LAK on r2SCAN geometries gives the O atom (of those within 4 Å) whose 1s level changes most at interstitial H (charge -1) in amorphous InGaZnO4 (remark: such values missed their lab check; a learned potential made the glass; some sites aren't minima in HSE06; some sites include a lasting rearrangement of the glass; most sites probably have a lower form) a size of the quadrupole coupling C_Q of ¹⁷O (mean over 63 sites) of 3.34 MHz, a size of the quadrupole coupling C_Q of ¹⁷O (lowest of 63 sites) of 0.98 MHz, a size of the quadrupole coupling C_Q of ¹⁷O (highest of 63 sites) of 5.68 MHz, a scatter (1σ) of the size of the quadrupole coupling C_Q of ¹⁷O (over 63 sites) of 1.25 MHz, a size of the quadrupole coupling C_Q of ¹⁷O (mean over the 3 sites where it's bonded to 2 Ga and 1 Zn) of 4.96 MHz and a size of the quadrupole coupling C_Q of ¹⁷O (mean over the 4 sites where it's bonded to 1 Ga and 2 Zn) of 3.52 MHz.

harmonic transition-state theory on rev-vdW-DF2 gives the reaction CH3NC(CH3)NCH2* + O* → CH3NC(CH3)NCH* + OH* on Ru(0001) (remark: this method missed its lab check on barriers) a log10 of the forward rate constant in s⁻¹ (200 °C, per site at unit coverages) of -1.3, a log10 of the forward rate constant in s⁻¹ (300 °C, per site at unit coverages) of 1.3, a log10 of the forward rate constant in s⁻¹ (400 °C, per site at unit coverages) of 3.1 and a log10 of the backward rate constant in s⁻¹ (300 °C, per site at unit coverages) of 5.2.

r2SCAN ΔSCF on r2SCAN+rVV10 geometries gives a surface Ni atom (bonded to 4 Si, and to Cl of the adsorbate; 0.1 Å above the adsorbate-free surface's top heavy atom) beside intact adsorbed BCl3 on bare NiSi(010), in the setting Pnma, whose b is the shortest axis (coverage 0.89 per nm²) (remark: its lab check passed, but had no case like this; the thin slab distorts; the surface is metastable, as it has a lower form; at best metastable, as a reacted form is lower) a core-level Ni 2p3/2 binding-energy shift (relative to the substrate's own line) of -0.83 eV, an initial-state part of the Ni 2p3/2 shift (relative to the substrate's own line) of -0.81 eV and a final-state (screening) part of the Ni 2p3/2 shift (relative to the substrate's own line) of -0.02 eV.

ωB97M-V//ωB97X-D3(BJ) predicts that the gas-phase dissociation CH2FCH=CH2⁺ → allyl + F⁺ (parent molecule: 3-fluoropropene, allyl: allyl radical) (remark: not checked against measurements) has a dissociation energy at 0 K of 11.81 eV.

r2SCAN meta-GGA gives interstitial hydrogen in amorphous indium gallium zinc oxide (In:Ga:Zn = 10:1:1) (q = -1, d(H–Zn) = 1.64 Å, d(H–In) = 1.91 Å, d_min(H···O) = 2.52 Å) (remark: a learned potential made the glass; this method's wavenumbers just missed their lab check) a highest harmonic wavenumber of H of 1698 cm-1 and a Bader charge of H of -0.44 e.

HSE06 on r2SCAN geometries predicts that a Ga atom (neighbours O at 1.83, 1.88, 1.89 and 2.00 Å; nearest metal Ga at 2.93 Å; 2.23 Å from the defect) at an O vacancy (charge +1; the missing O was bonded to 1 In and 2 Ga; nearest metals Ga at 1.7 Å, Ga at 2.2 Å, In at 2.5 Å, Ga at 3.1 Å and Ga at 3.4 Å) in amorphous In-Ga-Zn-O (In:Ga:Zn = 1:4:1) (remark: a learned potential made the glass; this form is never the stable one in HSE06) has a net s spin on the atom (in its PAW sphere) of 0.005 electrons, a net p spin on the atom (in its PAW sphere) of 0.011 electrons and a net d spin on the atom (in its PAW sphere) of 0.004 electrons.

r2SCAN meta-GGA predicts that an O atom (of a hydroxyl; neighbours In at 2.27 Å (which has 6 O), In at 2.27 Å (5 O), In at 2.40 Å (5 O); H at 0.987 Å; 0.99 Å from the defect) at an O vacancy holding two H (charge +2; as one H on metal and a hydroxyl; the missing O was bonded to 3 In; nearest metals In at 1.9 Å, In at 2.1 Å, In at 2.3 Å, In at 3.1 Å and Ga at 3.3 Å) in amorphous In-Ga-Zn oxide (In:Ga:Zn = 2:1:1) (remark: not checked against measurements; a learned potential made the glass; without the cell's charged background, about 0.2 eV higher per unit of positive charge; with the core hole its sign may differ) has an initial-state O 1s binding-energy shift (relative to its element's mean in the defect-free film) of 1.03 eV and an initial-state O 1s binding-energy shift (relative to the same atom without the defect) of 1.27 eV.

ωB97X-D3(BJ) gives gaseous Zn(OEt)⁺ (singlet, cation of: ethoxozinc) (remark: the ion is at best metastable) a zero-point energy of 1.883 eV.

HSE06 hybrid DFT gives polar orthorhombic (Pca21) ZrO2 with Lu on 6.25% of the cation sites and Nb on 6.25% of the cation sites (stress-free, one quasi-random Zr28Lu2Nb2O64 cell, single domain, axis 1 the long one and 3 along the polarization as counted from fluorite) (remark: not checked against measurements) a piezoelectric constant d33 of -1.6 pm/V, a piezoelectric constant d31 of -5.6 pm/V, a piezoelectric constant d32 of -2.5 pm/V, a piezoelectric constant d15 of -4.5 pm/V, a piezoelectric constant d24 of 8.0 pm/V and a piezoelectric constant d33,f of a clamped film (along c) of -3.76 pm/V.

r2SCAN on r2SCAN+rVV10 geometries predicts that a free-standing (011) film of 8 cation layers cut from polar orthorhombic (Pca21) Hf0.5Zr0.5O2 (polar axis c, Hf and Zr in alternate planes, with 2 H2O taken up on each face and 1 × (H⁺ taken off on the positive face and H⁺ added on the negative face) per 37 Å² cell) (remark: not checked against measurements) has a surface energy (mean of both faces, relative to the crystal and free H2O at 0 K) of 0.3 J/m2, an energy relative to the bulk monoclinic (P21/c) phase and free H2O at 0 K of 136.3 meV per cation and an energy of the crystal that it was cut from relative to the bulk monoclinic (P21/c) phase of 54.6 meV per cation.

DFT (PBEsol) gives wurtzite ZnO doped with 8.33% Mg on the cation sites (stress-free, Zn44Mg4O48 SQS supercell, one configuration, monodomain) (remark: not checked against measurements) an elastic constant C11 of 201 GPa, an elastic constant C12 of 122 GPa, an elastic constant C13 of 108 GPa, an elastic constant C33 of 210 GPa and an elastic constant C44 of 37 GPa.

RPBE gives a Si dangling bond (backed by two O and one Si) near the interface of SiO2 on Si(110) (1.4 Å into the amorphous SiO2 from interface 1, total charge 0, reaction: Si• + H2O → Si-OH + H) (remark: one path at one site in one model; the released atom ends up bonded, not free; an end point may not be fully relaxed; the path dips below its start; not checked against measurements) a reaction energy (final less initial state) of -0.47 eV.

ωB97M-V//r2SCAN+rVV10 gives H2S adsorbed at the bare (110) facet of GaAs (0.74 intact molecules per nm²) (remark: the same calculation in r2SCAN+rVV10 missed its lab check) an adsorption energy (negative if bound) of -0.75 eV.

harmonic transition-state theory on RPBE//rev-vdW-DF2 gives *CH2CHCH2O → *CHCHCH2O + *H over Co(0001) a log10 of the forward rate constant in s⁻¹ (200 °C) of 7.3, a log10 of the forward rate constant in s⁻¹ (300 °C) of 8.3, a log10 of the forward rate constant in s⁻¹ (400 °C) of 9.1 and a log10 of the backward rate constant in s⁻¹ (300 °C, per site at unit coverages) of 8.6.

RPBE//rev-vdW-DF2 gives Al(CH2CHCH2)I2(a) → Al(CH2CHCH2)I(a) + I(a) on IrAl(110)-Al/Ir an activation barrier from the adsorbed reactant of 0.24 eV and an energy of the transition state relative to the gas-phase reactant of -1.70 eV.

DFT-LDA gives Pbcn-HfO2 containing 3.12 at.% La (cation basis) and 1.56 at.% F (anion basis) (σ = 0, single SQS configuration, Hf31LaO63F) (remark: not checked against measurements) an energy relative to the polar Pca21 phase of 117.0 meV per formula unit.

r2SCAN meta-GGA gives I trapped at a vacancy of Al in CuAl2 [I4/mcm] (remark: not checked against measurements; the small cell strains the interstitial, raising its energy) a log10 of the vacancies per host atom needed to trap half of the I (100 °C) of -42.8, a log10 of the vacancies per host atom needed to trap half of the I (400 °C) of -23.6 and a log10 of the vacancies per host atom needed to trap half of the I (800 °C) of -14.7.

rev-vdW-DF2 predicts that interstitial vanadium inside the layer in free-standing monolayer 2H-MoS2 (remark: the same atoms are lower as another defect; not checked against measurements) has a formation energy when neutral (from bcc V) of 3.53 eV.

scalar-relativistic r2SCAN predicts that the isolated neutral Be–Be diatomic system (in the lowest electronic state located) has an energy of the next electron configuration found above the lowest (1.4 Å apart) of 0.01 eV, an energy of the next electron configuration found above the lowest (1.5 Å apart) of 0.35 eV, an energy of the next electron configuration found above the lowest (1.6 Å apart) of 0.67 eV, an energy of the next electron configuration found above the lowest (1.8 Å apart) of 0.12 eV, an energy of the next electron configuration found above the lowest (2 Å apart) of 0.24 eV and an energy of the next electron configuration found above the lowest (2.2 Å apart) of 0.50 eV.

ωB97M-V/SMD//B3LYP-D4 gives the aqueous cleavage of the Si-Si bond of SiH(OH)-SiH2 in the ring SiH(OH)(SiH2)4 (a cluster model of amorphous silicon) by OH⁻ (reactants plus 3 explicit H2O, etchant conc. 1 M, direct non-adduct route) (remark: this method missed its lab check; a lower path may exist) a Gibbs energy barrier at 25 °C (largest rise from the reactants or any minimum reached first) of 75.2 kJ/mol, a log10 of the Eyring rate per bond in s⁻¹ (25 °C, 1 mol/L of etchant) of -0.4 and a log10 of the second-order Eyring rate constant per bond in L mol⁻¹ s⁻¹ (25 °C, dilute limit) of 2.3.

r2SCAN+rVV10 gives wurtzite ZnO doped with 25% Cd on the cation sites (σ = 0, single SQS configuration, Zn36Cd12O48) an effective coordination number of Zn of 4.0, a mean bond length of Zn of 1.973 Å, an effective coordination number of Cd of 4.0, a mean bond length of Cd of 2.177 Å, an effective coordination number of O of 3.8 and a mean bond length of O of 2.004 Å.

DD-r2SCAN predicts that a pair made of the H interstitial and interstitial O in monoclinic hafnium oxide (global-minimum configuration found for each charge state) (remark: the pair may not be bound; not checked against measurements) has a transition level above valence band (+2/+1) of 0.91 eV, a pressure coefficient of the transition level's height above the valence band (+2/+1) of -35 meV/GPa and a pressure coefficient of the transition level's depth below the conduction band (+2/+1) of 43 meV/GPa.

r2SCAN meta-GGA predicts that sulfur segregated at the Rh(111)∥N-terminated wz-AlN(000-1) coincidence interface (solute on the most open Rh site, one per 0.75 nm², 4:3 cell match, 30° rotation, AlN strain -0.1% and -0.1%) (remark: not checked against measurements; an idealized interface, with no sites tried inside the AlN) has a segregation energy from a substitutional site in bulk Rh (negative if bound) of -1.76 eV.

HSE06-D3(BJ)//r2SCAN+rVV10 predicts that the reaction O-SiMe2(NMe2)* + O3 → O-SiMe(NMe2)(CH2-OOOH)* (oxidant's insertion; following O-H* + SiMe2(NMe2)2 → O-SiMe2(NMe2)* + HNMe2; the grafted Si is bonded to one O of the surface) on hydroxylated α-cristobalite SiO2(101) with 4.9 single silanols per nm² (cell cross-section 1.63 nm² parallel to the surface) (remark: not checked against measurements) has a reaction energy (from the separated reactants to the product) of -1.73 eV and a reaction energy (from the separated reactants to the product, at the best site found) of -2.06 eV.